Calculated properties

HSE06 on r2SCAN geometries gives an O atom (bonded to 2 Ga and 1 Zn; 2.74 Å from the defect) at interstitial H (charge -1; as H on metal; nearest metals In at 1.7 Å, Ga at 2.7 Å, Zn at 3.0 Å, Zn at 3.3 Å and Ga at 3.5 Å) in low-density non-crystalline InGaZnO₄ (mass density 5.24 g/cm³) (remark: such values missed their lab check; a learned potential made the glass; usually not the lowest form at this charge) a C_Q(¹⁷O) of 5.77 MHz.